Al1 C2 Hf1 (P4/mmm, tetragonal)
functional: LDA
remark: doubtful: it includes the strain energy of another functional's geometry
ΔEf: -0.08 eV/atom